Relaxed structures from a DFT study of SiH4 adsorbed on Si-terminated NiSi2(111) precovered with 7.8 Cl per nm²

They can include metastable forms and reference structures, such as a clean host or a free molecule. Learned potentials proposed many of the starting structures, and made any amorphous part.

A slab (Cl9H4Ni36Si73), relaxed in rev-vdW-DF2 with the first 54 atoms held:
122
Lattice="11.5344 0 0 -5.7672 9.9891 0 0 0 30" pbc="T T F"
Si 0 2.22 6
Si 3.845 2.22 6
Si 7.69 2.22 6
Si -1.922 5.55 6
Si 1.922 5.55 6
Si 5.767 5.55 6
Si -3.845 8.879 6
Si 0 8.879 6
Si 3.845 8.879 6
Ni 1.922 1.11 6.785
Ni 5.767 1.11 6.785
Ni 9.612 1.11 6.785
Ni 0 4.44 6.785
Ni 3.845 4.44 6.785
Ni 7.69 4.44 6.785
Ni -1.922 7.769 6.785
Ni 1.922 7.769 6.785
Ni 5.767 7.769 6.785
Si 0 0 7.57
Si 3.845 0 7.57
Si 7.69 0 7.57
Si -1.922 3.33 7.57
Si 1.922 3.33 7.57
Si 5.767 3.33 7.57
Si -3.845 6.659 7.57
Si 0 6.659 7.57
Si 3.845 6.659 7.57
Si 1.922 1.11 9.139
Si 5.767 1.11 9.139
Si 9.612 1.11 9.139
Si 0 4.44 9.139
Si 3.845 4.44 9.139
Si 7.69 4.44 9.139
Si -1.922 7.769 9.139
Si 1.922 7.769 9.139
Si 5.767 7.769 9.139
Ni 0 0 9.924
Ni 3.845 0 9.924
Ni 7.69 0 9.924
Ni -1.922 3.33 9.924
Ni 1.922 3.33 9.924
Ni 5.767 3.33 9.924
Ni -3.845 6.659 9.924
Ni 0 6.659 9.924
Ni 3.845 6.659 9.924
Si 0 2.22 10.709
Si 3.845 2.22 10.709
Si 7.69 2.22 10.709
Si -1.922 5.55 10.709
Si 1.922 5.55 10.709
Si 5.767 5.55 10.709
Si -3.845 8.879 10.709
Si 0 8.879 10.709
Si 3.845 8.879 10.709
Si -1.895 3.314 12.302
Si 1.949 3.314 12.302
Si 5.794 3.314 12.302
Si -3.818 6.644 12.302
Si 0.027 6.644 12.302
Si 3.872 6.644 12.302
Si -5.74 9.974 12.302
Si -1.895 9.974 12.302
Si 1.949 9.974 12.302
Ni 0.028 2.204 13.029
Ni 3.873 2.203 13.028
Ni 7.718 2.203 13.028
Ni -1.894 5.533 13.029
Ni 1.951 5.533 13.029
Ni 5.795 5.533 13.029
Ni -3.816 8.863 13.029
Ni 0.028 8.863 13.028
Ni 3.873 8.863 13.029
Si 1.951 1.094 13.824
Si 5.795 1.094 13.827
Si 9.64 1.094 13.824
Si 0.028 4.424 13.825
Si 3.873 4.423 13.824
Si 7.718 4.423 13.824
Si -1.894 7.753 13.824
Si 1.95 7.753 13.824
Si 5.795 7.753 13.823
Si 0.05 2.192 15.514
Si 3.895 2.191 15.514
Si 7.739 2.191 15.514
Si -1.873 5.521 15.514
Si 1.972 5.521 15.514
Si 5.817 5.521 15.514
Si -3.795 8.851 15.514
Si 0.05 8.852 15.514
Si 3.894 8.851 15.514
Ni 1.973 1.081 16.07
Ni 5.818 1.081 16.073
Ni 9.662 1.081 16.07
Ni 0.051 4.411 16.071
Ni 3.895 4.41 16.07
Ni 7.74 4.41 16.07
Ni -1.871 7.741 16.07
Ni 1.973 7.741 16.069
Ni 5.818 7.74 16.069
Si -1.872 3.301 16.972
Si 1.973 3.301 16.972
Si 5.818 3.301 16.974
Si -3.794 6.631 16.968
Si 0.05 6.631 16.972
Si 3.895 6.63 16.968
Si -5.717 9.961 16.968
Si -1.872 9.96 16.974
Si 1.973 9.96 16.974
Cl -1.877 3.302 19.043
Cl 1.972 3.302 19.043
Cl 5.815 3.311 19.044
Cl -3.795 6.632 19.038
Cl 0.048 6.634 19.043
Cl 3.89 6.631 19.037
Cl -5.72 9.965 19.038
Cl -1.882 9.958 19.044
Cl 1.977 9.958 19.044
H 5.797 6.329 21.843
H -4.515 8.433 21.844
H 4.586 8.439 21.844
Si 5.801 7.733 22.341
H 5.801 7.733 23.831

A slab (Cl9H4Ni36Si73), relaxed in rev-vdW-DF2 with the first 54 atoms held:
122
Lattice="11.5344 0 0 -5.7672 9.9891 0 0 0 30" pbc="T T F"
Si 0 2.22 6
Si 3.845 2.22 6
Si 7.69 2.22 6
Si -1.922 5.55 6
Si 1.922 5.55 6
Si 5.767 5.55 6
Si -3.845 8.879 6
Si 0 8.879 6
Si 3.845 8.879 6
Ni 1.922 1.11 6.785
Ni 5.767 1.11 6.785
Ni 9.612 1.11 6.785
Ni 0 4.44 6.785
Ni 3.845 4.44 6.785
Ni 7.69 4.44 6.785
Ni -1.922 7.769 6.785
Ni 1.922 7.769 6.785
Ni 5.767 7.769 6.785
Si 0 0 7.57
Si 3.845 0 7.57
Si 7.69 0 7.57
Si -1.922 3.33 7.57
Si 1.922 3.33 7.57
Si 5.767 3.33 7.57
Si -3.845 6.659 7.57
Si 0 6.659 7.57
Si 3.845 6.659 7.57
Si 1.922 1.11 9.139
Si 5.767 1.11 9.139
Si 9.612 1.11 9.139
Si 0 4.44 9.139
Si 3.845 4.44 9.139
Si 7.69 4.44 9.139
Si -1.922 7.769 9.139
Si 1.922 7.769 9.139
Si 5.767 7.769 9.139
Ni 0 0 9.924
Ni 3.845 0 9.924
Ni 7.69 0 9.924
Ni -1.922 3.33 9.924
Ni 1.922 3.33 9.924
Ni 5.767 3.33 9.924
Ni -3.845 6.659 9.924
Ni 0 6.659 9.924
Ni 3.845 6.659 9.924
Si 0 2.22 10.709
Si 3.845 2.22 10.709
Si 7.69 2.22 10.709
Si -1.922 5.55 10.709
Si 1.922 5.55 10.709
Si 5.767 5.55 10.709
Si -3.845 8.879 10.709
Si 0 8.879 10.709
Si 3.845 8.879 10.709
Si -1.895 3.314 12.302
Si 1.95 3.314 12.302
Si 5.795 3.314 12.302
Si -3.818 6.643 12.302
Si 0.027 6.643 12.302
Si 3.872 6.644 12.302
Si -5.74 9.973 12.302
Si -1.895 9.973 12.302
Si 1.95 9.973 12.302
Ni 0.028 2.203 13.028
Ni 3.873 2.203 13.029
Ni 7.719 2.203 13.028
Ni -1.894 5.533 13.029
Ni 1.951 5.533 13.029
Ni 5.796 5.533 13.029
Ni -3.816 8.863 13.029
Ni 0.029 8.863 13.029
Ni 3.873 8.863 13.028
Si 1.95 1.094 13.824
Si 5.796 1.094 13.824
Si 9.64 1.093 13.827
Si 0.028 4.423 13.824
Si 3.873 4.423 13.825
Si 7.718 4.423 13.824
Si -1.894 7.753 13.823
Si 1.951 7.753 13.824
Si 5.795 7.753 13.824
Si 0.05 2.19 15.514
Si 3.895 2.191 15.514
Si 7.74 2.19 15.514
Si -1.872 5.52 15.514
Si 1.973 5.52 15.514
Si 5.817 5.52 15.514
Si -3.795 8.85 15.514
Si 0.051 8.85 15.514
Si 3.895 8.851 15.514
Ni 1.973 1.08 16.07
Ni 5.819 1.08 16.07
Ni 9.664 1.08 16.073
Ni 0.051 4.409 16.07
Ni 3.896 4.41 16.071
Ni 7.741 4.409 16.07
Ni -1.871 7.739 16.069
Ni 1.974 7.74 16.07
Ni 5.818 7.74 16.07
Si -1.871 3.3 16.975
Si 1.973 3.3 16.973
Si 5.819 3.3 16.973
Si -3.794 6.63 16.968
Si 0.052 6.63 16.968
Si 3.896 6.63 16.973
Si -5.716 9.959 16.975
Si -1.871 9.96 16.969
Si 1.973 9.959 16.975
Cl -1.873 3.309 19.045
Cl 1.97 3.3 19.043
Cl 5.818 3.3 19.043
Cl -3.798 6.63 19.038
Cl 0.051 6.63 19.038
Cl 3.894 6.633 19.043
Cl -5.711 9.957 19.045
Cl -1.874 9.962 19.038
Cl 1.965 9.956 19.045
H -1.881 6.322 21.842
H -3.098 8.429 21.847
H -0.664 8.429 21.845
Si -1.88 7.726 22.342
H -1.879 7.723 23.832

A slab (Cl9H4Ni36Si73), relaxed in rev-vdW-DF2 with the first 54 atoms held:
122
Lattice="11.5344 0 0 -5.7672 9.9891 0 0 0 30" pbc="T T F"
Si 0 2.22 6
Si 3.845 2.22 6
Si 7.69 2.22 6
Si -1.922 5.55 6
Si 1.922 5.55 6
Si 5.767 5.55 6
Si -3.845 8.879 6
Si 0 8.879 6
Si 3.845 8.879 6
Ni 1.922 1.11 6.785
Ni 5.767 1.11 6.785
Ni 9.612 1.11 6.785
Ni 0 4.44 6.785
Ni 3.845 4.44 6.785
Ni 7.69 4.44 6.785
Ni -1.922 7.769 6.785
Ni 1.922 7.769 6.785
Ni 5.767 7.769 6.785
Si 0 0 7.57
Si 3.845 0 7.57
Si 7.69 0 7.57
Si -1.922 3.33 7.57
Si 1.922 3.33 7.57
Si 5.767 3.33 7.57
Si -3.845 6.659 7.57
Si 0 6.659 7.57
Si 3.845 6.659 7.57
Si 1.922 1.11 9.139
Si 5.767 1.11 9.139
Si 9.612 1.11 9.139
Si 0 4.44 9.139
Si 3.845 4.44 9.139
Si 7.69 4.44 9.139
Si -1.922 7.769 9.139
Si 1.922 7.769 9.139
Si 5.767 7.769 9.139
Ni 0 0 9.924
Ni 3.845 0 9.924
Ni 7.69 0 9.924
Ni -1.922 3.33 9.924
Ni 1.922 3.33 9.924
Ni 5.767 3.33 9.924
Ni -3.845 6.659 9.924
Ni 0 6.659 9.924
Ni 3.845 6.659 9.924
Si 0 2.22 10.709
Si 3.845 2.22 10.709
Si 7.69 2.22 10.709
Si -1.922 5.55 10.709
Si 1.922 5.55 10.709
Si 5.767 5.55 10.709
Si -3.845 8.879 10.709
Si 0 8.879 10.709
Si 3.845 8.879 10.709
Si -1.896 3.314 12.302
Si 1.95 3.314 12.302
Si 5.794 3.314 12.302
Si -3.818 6.644 12.302
Si 0.027 6.644 12.302
Si 3.872 6.644 12.302
Si -5.74 9.973 12.302
Si -1.896 9.974 12.302
Si 1.949 9.973 12.302
Ni 0.028 2.203 13.029
Ni 3.873 2.203 13.029
Ni 7.718 2.203 13.029
Ni -1.895 5.533 13.028
Ni 1.951 5.533 13.029
Ni 5.795 5.533 13.028
Ni -3.817 8.863 13.029
Ni 0.028 8.863 13.029
Ni 3.874 8.863 13.028
Si 1.95 1.094 13.825
Si 5.795 1.094 13.825
Si 9.64 1.093 13.823
Si 0.028 4.423 13.823
Si 3.873 4.423 13.825
Si 7.717 4.423 13.823
Si -1.895 7.754 13.823
Si 1.951 7.753 13.823
Si 5.795 7.753 13.826
Si 0.05 2.191 15.514
Si 3.894 2.191 15.515
Si 7.739 2.19 15.514
Si -1.875 5.521 15.513
Si 1.972 5.521 15.514
Si 5.816 5.521 15.514
Si 3.896 8.85 15.514
Si -3.796 8.851 15.514
Si 0.05 8.851 15.514
Ni 1.973 1.081 16.072
Ni 5.818 1.08 16.071
Ni 9.663 1.08 16.069
Ni 0.05 4.411 16.068
Ni 3.895 4.41 16.071
Ni 7.739 4.41 16.069
Ni -1.872 7.74 16.069
Ni 1.974 7.74 16.068
Ni 5.819 7.74 16.072
Si -1.873 3.3 16.966
Si 1.972 3.301 16.973
Si 5.817 3.3 16.973
Si -3.794 6.63 16.973
Si 0.051 6.63 16.965
Si 3.895 6.63 16.974
Si -5.717 9.96 16.974
Si -1.872 9.96 16.973
Si 1.973 9.96 16.971
Cl -1.876 3.299 19.035
Cl 1.961 3.308 19.043
Cl 5.817 3.304 19.043
Cl -3.785 6.625 19.043
Cl 0.057 6.645 19.035
Cl 3.89 6.631 19.044
Cl -5.72 9.965 19.044
Cl -1.875 9.959 19.043
Cl 1.972 9.961 19.041
H -0.007 3.916 21.725
H -1.966 5.361 21.744
H 0.232 6.281 22.242
Si -0.649 5.087 22.386
H -0.851 4.793 23.832
